Computed values

Compound & Space group & Method & Result \\
\hline
CsFeF₄ & P4/mmm & GGA-PBE & maximum local moment m_max 3.79 μB; magnetisation μ0M 0.00 T; energy by which FM order is favored over the best competing order -194 meV per magnetic atom \\
RaAg2Cu2(CN)6 & Immm & r²SCAN & ΔEf 0.12 eV/atom \\
TlNbOBr₄ & C2 & r2SCAN+rVV10 & atomic volume 27.0 Å3/atom \\
ZrMoGe & I4/mmm & r²SCAN & energy released on F₂ uptake 9.29 eV per molecule; gravimetric F₂ uptake in the first step 29.3 % \\